Relaxed structures from a DFT study of GaMe3 adsorbed on bare TiC(100)

They can include metastable forms and reference structures, such as a clean host or a free molecule. Learned potentials proposed many of the starting structures, and made any amorphous part.

A slab (C55GaH9Ti52), relaxed in vdW-DF2 with the first 52 atoms held:
117
Lattice="11.2415 0 0 0 11.2415 0 0 0 28.574" pbc="T T F"
C 0 0 5.103
Ti 2.161 0.433 5.103
C 4.324 0.864 5.103
Ti 6.485 1.297 5.103
C 8.647 1.73 5.103
Ti 10.809 2.161 5.103
C 1.73 2.594 5.103
Ti 3.891 3.027 5.103
C 6.053 3.459 5.103
Ti 8.215 3.891 5.103
C 10.376 4.324 5.103
Ti 1.297 4.755 5.103
C 3.459 5.188 5.103
Ti 5.621 5.621 5.103
C 7.782 6.053 5.103
Ti 9.945 6.485 5.103
C 0.864 6.918 5.103
Ti 3.027 7.351 5.103
C 5.188 7.782 5.103
Ti 7.351 8.215 5.103
C 9.512 8.647 5.103
Ti 0.433 9.079 5.103
C 2.594 9.512 5.103
Ti 4.755 9.945 5.103
C 6.918 10.376 5.103
Ti 9.079 10.809 5.103
Ti 0 0 7.307
C 2.161 0.433 7.307
Ti 4.324 0.864 7.307
C 6.485 1.297 7.307
Ti 8.647 1.73 7.307
C 10.809 2.161 7.307
Ti 1.73 2.594 7.307
C 3.891 3.027 7.307
Ti 6.053 3.459 7.307
C 8.215 3.891 7.307
Ti 10.376 4.324 7.307
C 1.297 4.755 7.307
Ti 3.459 5.188 7.307
C 5.621 5.621 7.307
Ti 7.782 6.053 7.307
C 9.945 6.485 7.307
Ti 0.864 6.918 7.307
C 3.027 7.351 7.307
Ti 5.188 7.782 7.307
C 7.351 8.215 7.307
Ti 9.512 8.647 7.307
C 0.433 9.079 7.307
Ti 2.594 9.512 7.307
C 4.755 9.945 7.307
Ti 6.918 10.376 7.307
C 9.079 10.809 7.307
C 0 0.001 9.51
Ti 2.163 0.433 9.477
C 4.324 0.864 9.508
Ti 6.485 1.296 9.476
C 8.647 1.729 9.506
Ti 10.809 2.159 9.474
C 1.731 2.592 9.507
Ti 3.892 3.026 9.476
C 6.053 3.458 9.509
Ti 8.215 3.895 9.488
C 10.375 4.326 9.517
Ti 1.298 4.756 9.482
C 3.461 5.188 9.507
Ti 5.624 5.622 9.484
C 7.786 6.055 9.525
Ti 9.935 6.494 9.507
C 0.862 6.919 9.519
Ti 3.029 7.352 9.476
C 5.187 7.782 9.511
Ti 7.358 8.21 9.495
C 9.512 8.643 9.525
Ti 0.427 9.077 9.489
C 2.595 9.512 9.508
Ti 4.755 9.945 9.477
C 6.918 10.376 9.509
Ti 9.079 10.805 9.486
Ti 0.006 0.006 11.616
Ti 4.323 0.864 11.62
Ti 8.646 1.727 11.616
Ti 1.734 2.594 11.617
Ti 6.05 3.45 11.616
Ti 10.386 4.303 11.617
Ti 3.463 5.185 11.616
Ti 0.887 6.916 11.623
Ti 5.185 7.786 11.617
Ti 2.593 9.514 11.619
Ti 6.911 10.379 11.616
C 2.162 0.434 11.727
C 6.481 1.297 11.727
C 10.811 2.164 11.729
C 3.891 3.025 11.726
C 8.21 3.878 11.716
C 1.306 4.748 11.707
C 5.608 5.618 11.719
Ti 7.766 6.044 11.674
C 3.025 7.35 11.73
C 7.333 8.226 11.73
Ti 9.513 8.666 11.681
C 0.444 9.091 11.721
C 4.753 9.947 11.727
C 9.075 10.825 11.715
C 9.947 6.485 11.784
H 7.038 5.92 14.029
H 9.276 9.457 13.969
Ga 9.728 6.673 14.094
C 7.945 5.787 14.628
H 1.054 6.17 14.602
C 9.736 8.681 14.588
H 0.13 4.664 14.695
H 8.087 4.718 14.792
H 10.756 8.995 14.813
C 0.101 5.734 14.914
H 9.15 8.675 15.513
H 7.726 6.27 15.587
H 0.011 5.861 15.997

A slab (C55GaH9Ti52), relaxed in rev-vdW-DF2 with the first 52 atoms held:
117
Lattice="11.0101 0 0 0 11.0101 0 0 0 27.986" pbc="T T F"
C 0 0 4.998
Ti 2.117 0.424 4.998
C 4.235 0.847 4.998
Ti 6.352 1.27 4.998
C 8.469 1.694 4.998
Ti 10.587 2.117 4.998
C 1.694 2.541 4.998
Ti 3.811 2.965 4.998
C 5.928 3.387 4.998
Ti 8.046 3.811 4.998
C 10.163 4.235 4.998
Ti 1.27 4.658 4.998
C 3.387 5.082 4.998
Ti 5.505 5.505 4.998
C 7.622 5.928 4.998
Ti 9.74 6.352 4.998
C 0.847 6.776 4.998
Ti 2.965 7.199 4.998
C 5.082 7.622 4.998
Ti 7.199 8.046 4.998
C 9.316 8.469 4.998
Ti 0.424 8.893 4.998
C 2.541 9.316 4.998
Ti 4.658 9.74 4.998
C 6.776 10.163 4.998
Ti 8.893 10.587 4.998
Ti 0 0 7.156
C 2.117 0.424 7.156
Ti 4.235 0.847 7.156
C 6.352 1.27 7.156
Ti 8.469 1.694 7.156
C 10.587 2.117 7.156
Ti 1.694 2.541 7.156
C 3.811 2.965 7.156
Ti 5.928 3.387 7.156
C 8.046 3.811 7.156
Ti 10.163 4.235 7.156
C 1.27 4.658 7.156
Ti 3.387 5.082 7.156
C 5.505 5.505 7.156
Ti 7.622 5.928 7.156
C 9.74 6.352 7.156
Ti 0.847 6.776 7.156
C 2.965 7.199 7.156
Ti 5.082 7.622 7.156
C 7.199 8.046 7.156
Ti 9.316 8.469 7.156
C 0.424 8.893 7.156
Ti 2.541 9.316 7.156
C 4.658 9.74 7.156
Ti 6.776 10.163 7.156
C 8.893 10.587 7.156
C 0.003 0 9.322
Ti 2.119 0.429 9.287
C 4.236 0.849 9.314
Ti 6.351 1.274 9.287
C 8.467 1.698 9.314
Ti 10.585 2.127 9.279
C 1.695 2.544 9.312
Ti 3.812 2.964 9.286
C 5.929 3.387 9.314
Ti 8.044 3.808 9.286
C 10.163 4.232 9.311
Ti 1.274 4.651 9.28
C 3.387 5.08 9.312
Ti 5.508 5.5 9.289
C 7.62 5.93 9.323
Ti 9.736 6.345 9.292
C 0.849 6.777 9.319
Ti 2.962 7.194 9.284
C 5.087 7.623 9.319
Ti 7.194 8.045 9.289
C 9.315 8.471 9.321
Ti 0.424 8.886 9.304
C 2.536 9.316 9.324
Ti 4.666 9.745 9.285
C 6.775 10.162 9.327
Ti 8.886 10.593 9.291
Ti 11.004 0.059 11.368
Ti 4.234 0.857 11.388
Ti 8.47 1.703 11.388
Ti 1.698 2.546 11.389
Ti 5.926 3.386 11.39
Ti 10.164 4.234 11.383
Ti 3.391 5.076 11.386
Ti 7.628 5.901 11.403
Ti 0.858 6.731 11.385
Ti 5.045 7.611 11.369
Ti 9.318 8.477 11.364
Ti 2.59 9.332 11.372
Ti 6.772 10.194 11.407
C 2.121 0.432 11.504
C 6.35 1.276 11.507
C 10.589 2.123 11.501
C 3.811 2.965 11.5
C 8.044 3.808 11.505
C 1.272 4.655 11.501
C 5.492 5.495 11.497
C 9.743 6.326 11.476
C 2.973 7.197 11.5
C 4.645 9.747 11.497
C 8.9 10.608 11.496
C 7.197 8.047 11.562
C 0.415 8.887 11.595
C 0.147 8.533 13.059
H 0.539 7.535 13.419
H 10.051 8.476 13.36
Ga 7.233 8.062 13.557
H 0.562 9.266 13.777
H 7.76 5.481 13.936
H 6.687 10.648 13.917
C 6.865 9.752 14.536
C 7.539 6.369 14.551
H 6.638 6.147 15.142
H 8.384 6.512 15.241
H 5.973 9.6 15.162
H 7.722 9.971 15.191

A slab (C55GaH9Ti52), relaxed in vdW-DF2 with the first 52 atoms held:
117
Lattice="11.2415 0 0 0 11.2415 0 0 0 28.574" pbc="T T F"
C 0 0 5.103
Ti 2.161 0.433 5.103
C 4.324 0.864 5.103
Ti 6.485 1.297 5.103
C 8.647 1.73 5.103
Ti 10.809 2.161 5.103
C 1.73 2.594 5.103
Ti 3.891 3.027 5.103
C 6.053 3.459 5.103
Ti 8.215 3.891 5.103
C 10.376 4.324 5.103
Ti 1.297 4.755 5.103
C 3.459 5.188 5.103
Ti 5.621 5.621 5.103
C 7.782 6.053 5.103
Ti 9.945 6.485 5.103
C 0.864 6.918 5.103
Ti 3.027 7.351 5.103
C 5.188 7.782 5.103
Ti 7.351 8.215 5.103
C 9.512 8.647 5.103
Ti 0.433 9.079 5.103
C 2.594 9.512 5.103
Ti 4.755 9.945 5.103
C 6.918 10.376 5.103
Ti 9.079 10.809 5.103
Ti 0 0 7.307
C 2.161 0.433 7.307
Ti 4.324 0.864 7.307
C 6.485 1.297 7.307
Ti 8.647 1.73 7.307
C 10.809 2.161 7.307
Ti 1.73 2.594 7.307
C 3.891 3.027 7.307
Ti 6.053 3.459 7.307
C 8.215 3.891 7.307
Ti 10.376 4.324 7.307
C 1.297 4.755 7.307
Ti 3.459 5.188 7.307
C 5.621 5.621 7.307
Ti 7.782 6.053 7.307
C 9.945 6.485 7.307
Ti 0.864 6.918 7.307
C 3.027 7.351 7.307
Ti 5.188 7.782 7.307
C 7.351 8.215 7.307
Ti 9.512 8.647 7.307
C 0.433 9.079 7.307
Ti 2.594 9.512 7.307
C 4.755 9.945 7.307
Ti 6.918 10.376 7.307
C 9.079 10.809 7.307
Ti 2.162 0.439 9.479
C 4.325 0.868 9.509
Ti 6.483 1.305 9.475
C 8.645 1.735 9.509
Ti 10.808 2.174 9.468
C 1.731 2.599 9.508
Ti 3.892 3.026 9.476
C 6.054 3.457 9.51
Ti 8.213 3.885 9.474
C 10.377 4.319 9.507
Ti 1.303 4.747 9.469
C 3.459 5.187 9.507
Ti 5.624 5.616 9.482
C 7.78 6.058 9.523
Ti 9.941 6.479 9.49
C 0.869 6.922 9.52
Ti 3.023 7.344 9.475
C 5.198 7.784 9.521
Ti 7.343 8.213 9.469
C 9.509 8.649 9.53
Ti 0.434 9.072 9.489
C 2.586 9.511 9.524
Ti 4.766 9.95 9.477
C 6.916 10.373 9.526
Ti 9.073 10.815 9.487
C 0.003 11.24 9.521
Ti 11.235 0.071 11.598
Ti 4.321 0.878 11.617
Ti 8.646 1.741 11.617
Ti 1.736 2.6 11.619
Ti 6.05 3.456 11.619
Ti 10.379 4.322 11.612
Ti 3.467 5.179 11.615
Ti 7.79 6.014 11.627
Ti 0.882 6.859 11.615
Ti 5.147 7.768 11.605
Ti 9.51 8.658 11.604
Ti 2.65 9.533 11.603
Ti 6.91 10.42 11.63
C 2.165 0.444 11.729
C 6.483 1.3 11.734
C 10.811 2.166 11.73
C 3.89 3.027 11.728
C 8.212 3.89 11.733
C 1.3 4.754 11.729
C 5.608 5.606 11.719
C 9.95 6.456 11.7
C 3.042 7.348 11.729
C 4.737 9.954 11.72
C 9.084 10.834 11.715
C 7.35 8.217 11.874
C 0.419 9.074 11.879
C 0.178 8.751 13.38
H 0.584 7.775 13.736
H 10.335 8.699 13.685
Ga 7.354 8.221 13.916
H 0.605 9.501 14.059
H 6.851 10.817 14.343
H 7.906 5.638 14.352
C 7.68 6.515 14.961
C 7.002 9.925 14.954
H 6.786 6.302 15.551
H 8.516 6.684 15.645
H 6.107 9.773 15.563
H 7.85 10.106 15.619
